Within GGA-PBEsol, a Sn_In center (site 5 of 5) in Al2In5N3As4 (R3m) (1 in 15) is found to have a density of states within about 0.4 eV of the Fermi level of 0.087 states/eV per atom. An Ag_Pd center (site 2 of 3) in Ga3CuPd4Y2 (C222) (1 in 12) was studied in r²SCAN, where its density of states within about 0.4 eV of the Fermi level equals 0.508 states/eV per atom. Within HSE, a C_i⁰ center in In4Cu (C2/m) (30-atom cell) is found to have a density of states within about 0.4 eV of the Fermi level of 0.325 states/eV per atom. Within GGA-PBEsol, SnIn6Ca (P4/mmm) (remark: doubtful) is found to have a density of states within about 0.4 eV of the Fermi level of 0.431 states/eV per atom. A neutral Mg vacancy (next to 10 Mg and 2 Y) in Mg14YSn (P-6m2) (32-atom cell) was studied in r²SCAN, where its density of states within about 0.4 eV of the Fermi level equals 0.495 states/eV per atom. A V_Mg⁰ center in Ti2Zr3Mg (P4/mmm) (24-atom cell) was studied in HISS, where its density of states within about 0.4 eV of the Fermi level equals 0.817 states/eV per atom. Within HSE, a neutral Sc-on-Pt antisite in ScPt2Zn (I4/mmm) (32-atom cell) is found to have a density of states within about 0.4 eV of the Fermi level of 0.289 states/eV per atom. Heusler CuNi2Sb was studied in r2SCAN+rVV10, where its density of states within about 0.4 eV of the Fermi level equals 0.476 states/eV per atom. A Fe_Pd center (site 1 of 7) in Au3Pd13 (Amm2) (1 in 26) was studied in HSE, where its density of states within about 0.4 eV of the Fermi level equals 0.561 states/eV per atom, its spin polarisation near the Fermi level equals -56.53 % and its largest spin moment on one atom equals 3.890 μB. Within r²SCAN, a K_Sr center in Ga2Ca2Sr (P4/mbm) (1 in 6) (remark: doubtful) is found to have a density of states within about 0.4 eV of the Fermi level of 0.656 states/eV per atom. Within LDA, Pb substituting for Zr in 1T-ZrTe2 (P-3m1) (1 in 9) is found to have a density of states within about 0.4 eV of the Fermi level of 0.381 states/eV per atom. A Mn_Cu center (next to 10 Cu and 2 Ti) in Cu8Ti (I4/mmm) (1 in 24) was studied in r²SCAN, where its density of states within about 0.4 eV of the Fermi level equals 0.612 states/eV per atom, its spin polarisation near the Fermi level equals -18.77 % and its largest spin moment on one atom equals 3.579 μB. Within rVV10, Sn2AuPd9 (P4/mmm) is found to have a density of states within about 0.4 eV of the Fermi level of 0.800 states/eV per atom. Within HISS+SOC, P substituting for C in W2C (Pbcn) (25% P) is found to have a density of states within about 0.4 eV of the Fermi level of 0.370 states/eV per atom. Within GGA-PBEsol, a neutral Mn vacancy in CrMn2Al (P4/mmm) (32-atom cell) (remark: doubtful) is found to have a density of states within about 0.4 eV of the Fermi level of 0.872 states/eV per atom, a spin polarisation near the Fermi level of -42.58 %, a net spin moment of the cell of 7.257 μB and a largest spin moment on one atom of 1.269 μB. Al8YCa3 (P3m1) was studied in r2SCAN-L, where its density of states within about 0.4 eV of the Fermi level equals 0.519 states/eV per atom. Within r²SCAN, a vanadium atom occupying a titanium lattice site (site 3 of 3) in Ti3Cr2CN4 (R3m) (1 in 12) (remark: doubtful) is found to have a density of states within about 0.4 eV of the Fermi level of 0.332 states/eV per atom, a spin polarisation near the Fermi level of -6.10 %, a net spin moment of the cell of 18.3 μB and a largest spin moment on one atom of 2.456 μB. Within HISS, Li substituting for Ag (site 2 of 4) in Ag5Al3 (I4mm) (10% Li) is found to have a density of states within about 0.4 eV of the Fermi level of 0.187 states/eV per atom. Within GGA-PBEsol, a B_Si center (site 3 of 5) in Ta3Si5C8 (Pm) (1 in 10) is found to have a density of states within about 0.4 eV of the Fermi level of 0.337 states/eV per atom. Li substituting for Pd (site 1 of 3) in La4Pd3Ag (Pmm2) (1 in 12) was studied in GGA-PBEsol, where its density of states within about 0.4 eV of the Fermi level equals 0.879 states/eV per atom. Within LDA, Nb4Ru5Co (C2/m) is found to have a density of states within about 0.4 eV of the Fermi level of 0.700 states/eV per atom. Heusler GaFe2Ti was studied in r2SCAN+rVV10 (remark: doubtful), where its density of states within about 0.4 eV of the Fermi level equals 0.924 states/eV per atom, its spin polarisation near the Fermi level equals -47.93 % and its largest spin moment on one atom equals 2.521 μB. A Pd_Ta⁰ center in PdNb6Ta (I4/mmm) (32-atom cell) was studied in optB88-vdW, where its density of states within about 0.4 eV of the Fermi level equals 0.969 states/eV per atom. Within HSE, an Au_Cu center (site 1 of 2) in GaZnCu6 (P-6m2) (1 in 18) is found to have a density of states within about 0.4 eV of the Fermi level of 0.235 states/eV per atom. Within GGA-PBEsol, As substituting for Sb (site 1 of 4) in In3Ga2PSb4 (Imm2) (1 in 12) is found to have a density of states within about 0.4 eV of the Fermi level of 0.066 states/eV per atom. Within vdW-DF2, a V_Zn⁰ center in ZnAgMn (P4/nmm) (24-atom cell) is found to have a density of states within about 0.4 eV of the Fermi level of 0.735 states/eV per atom, a spin polarisation near the Fermi level of -14.86 %, a net spin moment of the cell of 23.13 μB and a largest spin moment on one atom of 2.964 μB. Within r²SCAN, Zr3Ti2TaN6 (C2/m) is found to have a density of states within about 0.4 eV of the Fermi level of 0.387 states/eV per atom. Within HSE06+D3(BJ), an In_Sn center in SnTiSe4 (P-1) (1 in 4) is found to have a density of states within about 0.4 eV of the Fermi level of 0.274 states/eV per atom. Within r²SCAN, Cl substituting for C (site 3 of 3) in Ti4Cr2C3N3 (P3m1) (1 in 12) is found to have a density of states within about 0.4 eV of the Fermi level of 0.260 states/eV per atom, a spin polarisation near the Fermi level of -20.96 %, a net spin moment of the cell of 14.31 μB and a largest spin moment on one atom of 2.695 μB. A Mg_Ir center in A15 IrMo3 (1 in 8) was studied in r2SCAN+rVV10, where its density of states within about 0.4 eV of the Fermi level equals 0.964 states/eV per atom. Within GGA-PBEsol, S substituting for O in La4Cu2O (I4/mmm) (1 in 5) is found to have a density of states within about 0.4 eV of the Fermi level of 0.859 states/eV per atom. Within HSE, MnZnSnSe4 (Imma) is found to have a density of states within about 0.4 eV of the Fermi level of 0.093 states/eV per atom, a spin polarisation near the Fermi level of 51.13 % and a largest spin moment on one atom of 4.544 μB.